DFT results

HSE06 run on bismuth orthoborate [P21/c] (remark: without LO-TO splitting) finished: maximum zone-center phonon frequency (no LO-TO splitting) = 1333 cm-1
HSE06 run on CsLuO2 [P63/mmc] (remark: without LO-TO splitting) finished: maximum zone-center phonon frequency (no LO-TO splitting) = 486 cm-1
HSE06 run on KMoO3F [P21/m] (remark: without LO-TO splitting) finished: maximum zone-center phonon frequency (no LO-TO splitting) = 1029 cm-1
r2SCAN+rVV10 run on TlLu2CuTe4 [R3m] (remark: without LO-TO splitting) finished: maximum zone-center phonon frequency (no LO-TO splitting) = 184 cm-1
r2SCAN+D4 run on tungsten(VI) oxytetrachloride [I4] (remark: without LO-TO splitting) finished: maximum zone-center phonon frequency (no LO-TO splitting) = 827 cm-1
r2SCAN+rVV10 run on ordered Na0.5Li0.5BF4 [P-4] (remark: without LO-TO splitting) finished: maximum zone-center phonon frequency (no LO-TO splitting) = 1141 cm-1
r2SCAN+rVV10 run on TlLaSnCl6 [P3] (remark: without LO-TO splitting) finished: maximum zone-center phonon frequency (no LO-TO splitting) = 252 cm-1
r2SCAN run on NaNi2S3 [P-3m1] (remark: without LO-TO splitting) finished: maximum zone-center phonon frequency (no LO-TO splitting) = 386 cm-1
r2SCAN run on K2TeSe2 [Cmc21] (remark: without LO-TO splitting) finished: maximum zone-center phonon frequency (no LO-TO splitting) = 215 cm-1
r2SCAN+rVV10 run on sodium hexafluorophosphate [P63] (remark: without LO-TO splitting) finished: maximum zone-center phonon frequency (no LO-TO splitting) = 889 cm-1
r2SCAN+rVV10 run on aluminium fluoride [P6/mmm] (remark: without LO-TO splitting) finished: maximum zone-center phonon frequency (no LO-TO splitting) = 672 cm-1
r2SCAN run on Mg6SbPN2 [I4/mmm] (remark: without LO-TO splitting) finished: maximum zone-center phonon frequency (no LO-TO splitting) = 514 cm-1
r2SCAN+rVV10 run on Rb2Ni3Se4 [Fmmm] (remark: without LO-TO splitting) finished: maximum zone-center phonon frequency (no LO-TO splitting) = 306 cm-1
r2SCAN+rVV10 run on NaClO2 [C2/c] (remark: without LO-TO splitting) finished: maximum zone-center phonon frequency (no LO-TO splitting) = 840 cm-1
r2SCAN+rVV10 run on KZnScSe3 [P21/m] (remark: without LO-TO splitting) finished: maximum zone-center phonon frequency (no LO-TO splitting) = 283 cm-1
r2SCAN run on BaCu2GeS4 [I-42m] (remark: without LO-TO splitting) finished: maximum zone-center phonon frequency (no LO-TO splitting) = 396 cm-1